{"compound": "Cu3Hg2In3Te8", "space_group": "#81", "method": "SevenNet-l3i5 (machine-learned potential)", "C44 [GPa]": 23.00, "Poisson's ratio (Voigt–Reuss–Hill average)": 0.322, "v_L (polycrystal) [km s⁻¹]": 3.123, "aggregate shear-wave velocity V_S [km s⁻¹]": 1.600, "θ_D from the mean sound velocity [K]": 167.1}